Computed values

formula  space group  case  method  surface energy [J/m^2]
Li2AlBO4  I-4  (301) surface  r2SCAN meta-GGA  1.4